DFT results

MnFe3Si8 [P4/mmm], As substituting for Si (site 1 of 4), 12.5% As by PBEsol+DMFT -> largest lasting moment of a d shell in the paramagnet 0.336 μB, largest instantaneous moment of a d shell 1.810 μB
NbRh [P4/mmm], (101) surface, 4.6 Å film by PBEsol+DMFT -> largest lasting moment of a d shell in the paramagnet 0.207 μB, largest instantaneous moment of a d shell 1.763 μB, mass enhancement of the quasiparticles 1.159
Mn₃CuAl₄ [No. 123] by PBEsol+DMFT -> largest lasting moment of a d shell in the paramagnet 2.515 μB, largest instantaneous moment of a d shell 2.933 μB
Mn2Ge [P63/mmc] by PBEsol+DMFT -> largest lasting moment of a d shell in the paramagnet 2.653 μB, largest instantaneous moment of a d shell 3.030 μB
CoAg₃Zn₄ [No. 123], (110) face, 4.0 Å film by PBEsol+DMFT -> largest lasting moment of a d shell in the paramagnet 0.923 μB, largest instantaneous moment of a d shell 1.521 μB, mass enhancement of the quasiparticles 2.478
MnAlF₅ [No. 63] by PBEsol+DMFT -> largest lasting moment of a d shell in the paramagnet 4.924 μB, largest instantaneous moment of a d shell 4.931 μB
delafossite copper gallium oxide, Ga-site vanadium, 14.3% V by PBEsol+DMFT -> largest lasting moment of a d shell in the paramagnet 2.891 μB, largest instantaneous moment of a d shell 3.013 μB
CoPt [P-3m1] by PBEsol+DMFT -> largest lasting moment of a d shell in the paramagnet 1.223 μB, largest instantaneous moment of a d shell 1.771 μB, mass enhancement of the quasiparticles 2.638